Computed values

[Co(SO4)(H2O)5](aq), octahedral, quartet, ligand bound by 1 sulfuryl O; ligand, in any protonation state: sulfate by ωB97M-V/SMD//B3LYP-D4 with no outer waters -> IAO-derived charge on the cobalt atom 1.42 e, SO4 ligand group charge from intrinsic atomic orbital analysis -1.69 e, average H2O ligand charge (IAO) 0.05 e, partial charge on the most positive H atom from intrinsic atomic orbital analysis 0.435 e, Co spin population 2.79